Simulation summary

r2SCAN gives Pt2TaTi in No. 123 a calculated band gap in the presence of spin-orbit coupling of 0.00 eV.
HSE06 predicts that AuSb2As in Pmm2 has a calculated band gap in the presence of spin-orbit coupling of 0.00 eV.
r2SCAN predicts that Co2Ir2Ru in No. 12 has a calculated band gap in the presence of spin-orbit coupling of 0.00 eV.
r2SCAN gives AlCoHfIr in No. 216 a calculated band gap in the presence of spin-orbit coupling of 0.00 eV.
HSE06 predicts that Ag4S8ScY3 in No. 166 has a calculated band gap in the presence of spin-orbit coupling of 2.67 eV.
r2SCAN gives ScCoBi in F-43m a calculated band gap in the presence of spin-orbit coupling of 0.00 eV.
r2SCAN+rVV10 predicts that AgNbS4Ta in No. 156 has a calculated band gap in the presence of spin-orbit coupling of 0.00 eV.
r2SCAN predicts that HfMg5Pt6 in No. 65 has a calculated band gap in the presence of spin-orbit coupling of 0.00 eV.
r2SCAN+rVV10 predicts that HfNa3Pu2Se6 in No. 12 has a calculated band gap in the presence of spin-orbit coupling of 0.00 eV.
r2SCAN gives Au8Pd2Y in No. 12 a calculated band gap in the presence of spin-orbit coupling of 0.00 eV.
r2SCAN+rVV10 predicts that InNiTe3Zr in No. 11 has a calculated band gap in the presence of spin-orbit coupling of 0.00 eV.
HSE06 gives NiS5Ta in No. 63 a calculated band gap in the presence of spin-orbit coupling of 0.00 eV.
r2SCAN predicts that CoMg2Sn in No. 194 has a calculated band gap in the presence of spin-orbit coupling of 0.00 eV.
r2SCAN predicts that PtCuAu3 in C2/c has a calculated band gap in the presence of spin-orbit coupling of 0.00 eV.
r2SCAN gives B2FeHf in No. 62 a calculated band gap in the presence of spin-orbit coupling of 0.00 eV.
r2SCAN predicts that Nb4Si3W in No. 140 has a calculated band gap in the presence of spin-orbit coupling of 0.00 eV.
r2SCAN gives Au4MgPd3 in No. 21 a calculated band gap in the presence of spin-orbit coupling of 0.00 eV.
r2SCAN gives Ni9SnTi2 in No. 123 a calculated band gap in the presence of spin-orbit coupling of 0.00 eV.
r2SCAN gives HfPt2Zn2 in No. 70 a calculated band gap in the presence of spin-orbit coupling of 0.00 eV.
r2SCAN+rVV10 gives Cu3ScTe4 in No. 215 a calculated band gap in the presence of spin-orbit coupling of 0.00 eV.
r2SCAN predicts that PdPt5Sn2 in No. 55 has a calculated band gap in the presence of spin-orbit coupling of 0.00 eV.
r2SCAN gives CuGe3Pt4Sr2 in No. 115 a calculated band gap in the presence of spin-orbit coupling of 0.00 eV.
r2SCAN gives Ga13Pt2 in No. 2 a calculated band gap in the presence of spin-orbit coupling of 0.00 eV.
r2SCAN+rVV10 predicts that Al2Bi6Ca5 in No. 55 has a calculated band gap in the presence of spin-orbit coupling of 0.00 eV.